Computed values

Crystal  Space group  Method  Result
TiFeRuRh  F-43m  DFT-r2SCAN  real part ε<sub>1</sub> of the complex permittivity for 633 nm light 15; imaginary permittivity ε″ at 633 nm 37
SmRhSi<sub>3</sub>  No. 107  DFT-r2SCAN  average partial charge on samarium by Bader partitioning 1.60 e; average partial charge on rhodium by Bader partitioning -1.63 e; average partial charge on silicon by Bader partitioning 0.01 e